Calculated properties

formula; symmetry; system; functional; remark; result
Sn3CGe2; P3m1, #156; -; revTPSS; -; density of states within about 0.2 eV of the Fermi energy 0.119 states/eV per atom
TlSbPBr; R3m; +1.6% biaxial strain in the (0001) plane; PBE; -; density of states within about 0.2 eV of the Fermi energy 0.104 states/eV per atom
Sn2Na; I4/mmm, #139; -; PW91; -; "density of states within about 0.2 eV of the Fermi energy 0.484 states/eV per atom; average electron speed at the Fermi level 8.255 10⁵ m/s"
AsNbS4; P-6m2, #187; using the SbNbS4 cell parameters; PBE+D3(BJ); -; density of states within about 0.2 eV of the Fermi energy 0.812 states/eV per atom
HfWS3Te; P3m1, #156; -; LDA; -; density of states within about 0.2 eV of the Fermi energy 0.571 states/eV per atom
VWO4; I-4m2, #119; I-4m2 symmetry prior to optimization; LAK; -; "density of states within about 0.2 eV of the Fermi energy 0.385 states/eV per atom; spin polarization near the Fermi level 84.97 %; largest atomic spin magnetic moment 2.130 μB"
ordered Ge0.75Sn0.25; P-4m2, #115; -; LDA; doubtful; density of states within about 0.2 eV of the Fermi energy 0.052 states/eV per atom
GaTi6Sb; P-6m2, #187; pressurized to 7.5 GPa; LDA; -; density of states within about 0.2 eV of the Fermi energy 0.987 states/eV per atom
Ru3LiSi2; P6/mmm, #191; -; PW91; -; "density of states within about 0.2 eV of the Fermi energy 0.992 states/eV per atom; spin polarization near the Fermi level 0.74 %; largest atomic spin magnetic moment 0.424 μB"
InAg2; P63/mmc, #194; -; r2SCAN; -; density of states within about 0.2 eV of the Fermi energy 0.229 states/eV per atom
WBaF6; Fm-3m, #225; -; PBEsol; -; density of states within about 0.2 eV of the Fermi energy 1.804 states/eV per atom
TiSSe; P3m1, #156; -; PBE+D3(BJ); -; "density of states within about 0.2 eV of the Fermi energy 0.251 states/eV per atom; average electron speed at the Fermi level 3.682 10⁵ m/s; shear modulus (VRH average) 31.01 GPa; isotropic Young's modulus in the Voigt–Reuss–Hill (VRH) scheme 74.76 GPa; elastic stiffness coefficient c11 125.4 GPa; elastic stiffness coefficient c12 26.09 GPa"